First-principles data

| crystal | space group | case | functional | remark | result |
|---|---|---|---|---|---|
| Ge on Ti's site in amorphous TiN | - | mean over sites | PBEsol on r2SCAN geometries | not checked against measurements; a learned potential made the glass; some hops differ from the host atom's; some hops don't start from their lowest state; sites were chosen for an easy hop of the host's atom | attractive interaction energy with a neighbouring Ti vacancy (negative if repulsive) 0.21 eV; E$_a$(vacancy hop) − E$_a$(Ti self-hop), from barrier difference minus vacancy binding -0.76 eV |
| amorphous InGaZnO$_4$ capped with amorphous SiO$_2$ | - | Zn atom (bonded to 5 O at 1.98 to 2.30 Å; 2.7 Å from the defect's centre; 0.2 Å into the amorphous InGaZnO4 from the interface) at an O vacancy with added F (charge +1; 2.1 Å into the amorphous SiO2 from the interface) in a stack | PBEsol ΔSCF on HSE06 geometries | atoms' shifts narrowly missed their lab check; one small model of the interface; includes a wider rearrangement of the stack; atoms move off their sites | Zn 2p core-electron binding energy shift (ΔCEBE), zeroed at the interior average of the amorphous InGaZnO$_4$ film without the defect 0.49 eV; Zn 2p initial-state shift with respect to the average binding energy in the interior of the amorphous InGaZnO$_4$ without the defect 0.14 eV; ΔBE(Zn 2p), final-state component, w.r.t. avg. BE inside defect-free a-InGaZnO$_4$ 0.35 eV |
| single Sn atom adsorbed on free-standing puckered SnS monolayer | - | - | rev-vdW-DF2 | not checked against measurements | neutral-defect formation energy with μ_Sn from α-Sn 1.57 eV; neutral-state formation energy at the Sn-rich chemical potential limit 1.57 eV; neutral-state formation energy at the S-rich chemical potential limit 2.40 eV |
| AlMe2Cl adsorbed on GaN(0001), with NH2 on three in four of the top Ga atoms and NH3 on the rest | - | coverage 0.95 per nm², intact | rev-vdW-DF2//r2SCAN+rVV10 | not checked against measurements; the slab has an unscreened polarization field | E(adsorbate/surface) − E(surface) − ½E([AlMe2Cl]2) -0.51 eV |
| CH$_2$C(CH)C(CH$_2$)CH$_2$ on Ru/Si-terminated RuSi(110) (CsCl prototype) | - | - | RPBE//rev-vdW-DF2 | the same calculation in rev-vdW-DF2 missed its lab check | formation energy ΔE$_f$ with respect to gaseous CH$_4$ and H$_2$ 9.02 eV |
| aniline adsorbed on bare TiN(111), ending in Ti | - | molecular adsorbate, areal density 1.08 nm⁻² | r2SCAN+rVV10 | the slab's magnetism is unchecked; the slab's magnetism is probably much exaggerated | Bader net charge on the adsorbed molecule or its fragments -2.39 e; adsorbate-induced work function change -1.08 eV; unsigned net spin moment of the adsorbate by Hirshfeld population analysis 0.19 μB |
| 2×1-reconstructed Si(100) slab with both atoms of every dimer singly H-terminated | - | surface Si atom (bonded to H and 3 Si; 1.3 Å below the adsorbate-free surface's top heavy atom) beside reacted NF3 (split into FN (on Si) and 2 × F (on Si)), adsorbed at a surface density of 0.85 × 10¹⁴ per cm² | PBEsol ΔSCF on r2SCAN+rVV10 geometries | other products may be lower | Si 2p3/2 core-electron binding energy (CEBE) from the adsorbate-free substrate's vacuum level on a scale anchored to one measured line 103.77 eV; Si 2p3/2 CLS relative to the substrate component -0.22 eV |
| a-Ta$_2$O$_5$ (4.7 OH/nm²) | - | Mo(CO)6 adsorbed, supercell area of 1.27 nm² | transition-state theory on ωB97M-V//r2SCAN+rVV10 | not checked against measurements; one patch of a glass that a learned potential made; the slab has a lower form | Arrhenius desorption activation energy of the intact molecule at 250 °C 0.75 eV; log10 of the first-order rate constant for molecular desorption in s⁻¹ at 150 °C 8.3; log10 of the first-order rate constant for molecular desorption in s⁻¹ at 250 °C 10.1; log10 of the first-order rate constant for molecular desorption in s⁻¹ at 350 °C 11.2; log10 of the first-order rate constant for molecular desorption in s⁻¹ at 450 °C 12.0 |
| the gas-phase dissociative ionization e⁻ + WOBr3 → WOBr2⁺ + Br + 2 e⁻ | - | - | B2GP-PLYP-D3(BJ)//ωB97X-D3(BJ) | not checked against measurements | thermodynamic threshold (T = 0 K) 11.68 eV |
| bare (0001) face of ruthenium | - | full inhibitor layer of 1-hexene (bound by BuCHCH2 → C6H11* + ½ H2), 1.57 nm² supercell, coverage of 4.4 molecules/nm² | r2SCAN+rVV10 | this method missed its lab check on layers' densities and losses; the full layer's count is a toss-up | mean energy of reaction per molecule -1.49 eV; reaction energy for re-adsorption of the most weakly bound molecule -1.35 eV |
| β-Si$_3$N$_4$ | - | Pt on the Si site, overall spin moment 0 μB when the defect charge is -2, 1 μB when it is -3 | HSE06 | the spin is unsure; such values missed their lab check | PL band width W(0 K) for electron capture by the -2 state 0.43 eV; photoluminescence linewidth at 0 K for recombination of a valence-band hole with the defect in charge state -3 0.44 eV |
| amorphous In-Ga-Zn oxide (In:Ga:Zn = 3:1:1) | - | O atom (neighbours Ga at 1.83 Å (which has 4 O), Zn at 2.02 Å (4 O), In at 2.22 Å (5 O), In at 2.41 Å (6 O); 3.08 Å from the defect) at an O vacancy (charge +2; the missing O was bonded to 2 In, 1 Ga and 1 Zn; nearest metals Zn at 2.1 Å, In at 2.5 Å, In at 2.5 Å, Ga at 2.7 Å and In at 3.5 Å) | r2SCAN | not checked against measurements; a learned potential made the glass; includes a lasting rearrangement of the glass; without the cell's charged background, about 0.2 eV higher per unit of positive charge; with the core hole its sign may differ | ΔE$_B$(O 1s, initial state) with respect to the pristine-film O average 0.28 eV; change in the atom's initial-state O 1s binding energy on introducing the defect 0.68 eV |
| MnP-type NiSi | Pnma | N migration by the interstitial mechanism, path: the lowest for long-range travel along one line | r2SCAN | not checked against measurements | activation energy for migration 0.90 eV |
| hydroxylated MgO(111), with 13.1 bridging OH per nm² | - | band of the symmetric Mo-O stretch of O bonded to Mo (one mode per cell) at the reacting site after the step O-H* + MoO2Cl2 → O-MoO2Cl* + HCl, simulation cell of 0.9 nm² | PBEsol | not checked against measurements; the product may have lower forms; rough, from few k-points | in-plane IR intensity per cell (x + y) 76 km/mol |
| ZnInGaO4 | R3m | Zr on Zn's site, ordered model, charge +2, no free-carrier scattering, 1e20 defects/cm³, averaged over directions | r2SCAN + T-matrix and Boltzmann transport | this method missed its lab check on dopants that give free carriers; the defect's scattering is probably a little low; the real, disordered material conducts heat much less well | phonon thermal conductivity at 200 K 36.0 W/m·K; phonon thermal conductivity at 400 K 15.7 W/m·K; phonon thermal conductivity at 600 K 10.2 W/m·K |
| the aqueous cleavage of the Si-N bond of Si(NH2)3-NHSiH3 (a cluster model of silicon nitride) by H2PO4⁻ | - | 3 further explicit waters, etchant at 1 mol/L, associative path | ωB97M-V/SMD//B3LYP-D4 | this method missed its lab check | Gibbs free energy of the reactant complex relative to the separated reactants at 25 °C 9.8 kJ/mol; Gibbs free energy of the first transition state (Si-O bond formation) relative to the separated reactants at 25 °C 29.6 kJ/mol; G(first intermediate, adduct) − G(separated reactants) at 25 °C -18.9 kJ/mol; TS2 free energy referenced to the free reactants (H-transfer step, T = 25 °C) -5.8 kJ/mol; second-intermediate free energy referenced to the free reactants (adduct, 25 °C) -12.2 kJ/mol; relative Gibbs energy of TS3 (Si-N scission, 25 °C, separated reactants = 0) 5.4 kJ/mol |